Q: What does DFT-r2SCAN give for the (010) surface of ThP7 (space group P212121) (ending in half a plane of P over P)?
A: The surface energy is 0.75 J m⁻².

Q: What does r2SCAN with HSE06 band edges give for interstitial Ta in Na2Ta4O11 (space group R-3c) (in the growth that favours it most) (remark: further charges may be stable)?
A: The formation energy (EF = Eg/2) is -2.38 eV.

Task: estimate the DFT-HSE06 result for a (010) slab of CsCu₂Sc₃Te₆ (space group C2/m, #12) (CsCu₂Sc₃Te₆ termination above CsCu₂Sc₃Te₆, from the bulk band edges).
Answer: CBM depth below vacuum 3.91 eV

Q: What does DFT-HSE06 give for a sulfur vacancy (V_S) in 1T-tin(IV) sulfide (remark: further charges may be stable)?
A: The E(+2/0) - E_VBM is 1.32 eV and the E_CBM - E(+2/0) is 1.00 eV.

Q: What does DFT-r2SCAN give for a small electron polaron in Ca₄O₉Ta₂ (space group P2₁/c, #14)?
A: The polaron stabilization energy is 0.35 eV, the energy level below the conduction band minimum is 1.15 eV, the lattice deformation energy is 0.80 eV and the migration barrier is 0.05 eV.

Task: estimate the DFT-r2SCAN result for a (10-11) slab of Al₄Li₉Sn₅ (space group P-3m1, #164) (half a layer of Li termination above Sn).
Answer: work function Φ 3.74 eV

Task: estimate the DFT-r2SCAN result for a neutral O vacancy in Ag2PdO2 (space group Immm) (O-rich).
Answer: unrelaxed defect formation energy 1.95 eV and change in net magnetisation 0.0 Bohr magnetons

Task: estimate the DFT-r2SCAN result for a (100) slab of Cu₃Sb₄Tb₃ (space group I-43d, #220) (half a layer of Tb₂Cu₂ termination above 2 Sb, from the bulk band edges) (remark: 4f levels left out).
Answer: ionisation energy 4.03 eV